Simulation summary

Ti4SnSiN2 in P-6m2; DFT (r2SCAN); elastic constant (C11) 260 GPa; elastic constant (C12) 105 GPa; elastic constant (C13) 128 GPa; elastic constant (C33) 308 GPa; elastic constant (C44) 123 GPa
Tm2OS2 in P21/c, no. 14; DFT (r2SCAN); mean electron mass 2.40 electron masses